Computed values

The (100) face of Cd3 S3 Te2 Zn2 (I4̄m2, #119) (8.4 Å thick) was studied in N12, where its electron affinity (EA) equals 3.81 eV.
P_Bi (site 1 of 2) in As1 Bi2 Sb1 Sc4 (P2/m, #10) (1 of 8 replaced) was studied in PBEsol, where its substitution energy E_sub equals -0.85 eV.
Within PBEsol, the (100) face of Mg-Pt-Al compound MgPt₅Al₂ (I4/mmm, #139) (10.0 Å thick) is found to have a workfunction of 4.79 eV.
Au_Ru (site 5 of 5) in Ru-Ir compound RuIr (Cm, #8) (1 of 15 replaced) was studied in HSEsol, where its DOS near EF (about ±0.4 eV) equals 0.755 states/eV per atom.
Within PBEsol, the Ag-Cu compound AgCu₈ (R3̄, #148) is found to have an elastic stiffness coefficient c33 of 264.6 GPa, an elastic stiffness coefficient c44 of 44.58 GPa, a Poisson's ratio (Hill) of 0.366, a speed of sound (longitudinal, polycrystalline) of 4.843 km/s, a shear sound speed (polycrystalline) of 2.225 km/s and an elastic Debye temperature θD of 326.4 K.
the titanium copper telluride Ti₆CuTe₂ (P6̄2m, #189) was studied in PET-MAD-S 1.6 (machine-learned potential), where its elastic stiffness coefficient c44 equals 68.36 GPa, its Poisson's ratio (Hill) equals 0.286, its speed of sound (longitudinal, polycrystalline) equals 5.668 km/s, its shear sound speed (polycrystalline) equals 3.101 km/s and its elastic Debye temperature θD equals 395.5 K.
A sheet of RuI3 was studied in r²SCAN (remark: doubtful), where its workfunction equals 5.30 eV.
Within r²SCAN, a neutral Sc-on-Te antisite (site 2 of 3) in Sc4SiTe3 (P2/c) (32-atom cell, from the pure elements) is found to have an energy of formation of 5.15 eV.